First-principles data

Ca4GeP [P4/mmm]
functional: r2SCAN meta-GGA
mean Bader effective charge QB of Ca: 1.32 e
mean Bader effective charge QB of Ge: -2.85 e
mean Bader effective charge QB of P: -2.41 e

Rh3LaGe2 [Imma, orthorhombic]
functional: r2SCAN meta-GGA
real dielectric function ε1(633 nm): 1.0
imaginary part of the dielectric constant at a wavelength of 633 nm: 22

wurtzite AlSb
functional: HSE06 hybrid DFT
calculated min. direct gap: 1.64 eV
calculated electronic band gap Eg with SOC included: 1.41 eV
calculated direct band gap with SOC: 1.41 eV
lab value: AlSb (phase not stated): band gap 1.6 eV (indirect, approximate absorption edge, optical absorption); AlSb (zincblende, F-43m): smallest direct gap 2.3 eV (295 K, critical point E0, electroreflectance)

Ga12PdLa4 [Im-3m, cubic]
functional: r2SCAN meta-GGA
shear modulus of elasticity: 51.7 GPa
Young's modulus: 126 GPa
negative ratio of transverse to axial strain: 0.22
D_calc: 7.06 g/cm³
B: 75.4 GPa
universal elastic anisotropy (AU): 0.04

Ga8Y3 [C2/m, monoclinic]
functional: r2SCAN meta-GGA
average Bader volume per Y atom: 16.8 Å³
average Bader volume per Ga atom: 21.0 Å³

TlYSnBr6 [P-31c]
functional: HSE06 hybrid DFT
calculated energy gap: 3.82 eV

NpCeBa2O6 [Fm-3m, cubic]
functional: r2SCAN+U
Np–O nearest-neighbor distance: 2.22 Å
Ce–O nearest-neighbor distance: 2.23 Å
Ba–O nearest-neighbor distance: 3.14 Å

Bi2CaO4 [Fdd2, orthorhombic]
functional: r2SCAN + SOC
valence-band spin splitting: 1 meV
spin-orbit-induced spin splitting in the conduction band: 0.00 meV
k-linear conduction-band spin-splitting coefficient: 0.12 eV Å